With r2SCAN+rVV10, we obtain for tetrakis(dimethylamido)hafnium adsorbed on β-phase Si3N4 (0001) facet with areal densities [Si-H] = 6.0 nm⁻² and [NH] = 6.0 nm⁻² (slab cell with a surface area of 1.50 nm²) a change in the surface-normal dipole moment per cell on adsorption, positive if its positive end is on the vacuum side of -0.01 e Å, a zero-point correction to the adsorption energy, ΔE_ZPE of 0.06 eV and a harmonic adsorption entropy at 250 °C and 1 bar of -249 J/(mol K).